Simulation summary

Calculations on MgIr3 in Imm2, No. 44 with r2SCAN, harmonic yield a r2SCAN wavenumber of the lowest Γ-point optical phonon (negative when imaginary) of 121 cm-1, a frequency of the top phonon branch at Γ at the r2SCAN level, ignoring LO-TO splitting of 341 cm-1, a min. cell-doubling phonon freq. (r2SCAN, imaginary as negative) of 72 cm-1, a max. imag. phonon freq. (r2SCAN, listed as negative, 0 if none) of 0 cm-1, a r²SCAN maximum phonon frequency ω_max of 400 cm-1 and a mode-averaged phonon frequency ω_avg from the r2SCAN meta-GGA of 186 cm-1.
Calculations on Y3Pd4 in R-3 with r2SCAN, harmonic yield a r2SCAN wavenumber of the lowest Γ-point optical phonon (negative when imaginary) of 47 cm-1, a frequency of the top phonon branch at Γ at the r2SCAN level, ignoring LO-TO splitting of 181 cm-1, a min. cell-doubling phonon freq. (r2SCAN, imaginary as negative) of 34 cm-1, a max. imag. phonon freq. (r2SCAN, listed as negative, 0 if none) of 0 cm-1, a r²SCAN maximum phonon frequency ω_max of 182 cm-1 and a mode-averaged phonon frequency ω_avg from the r2SCAN meta-GGA of 109 cm-1.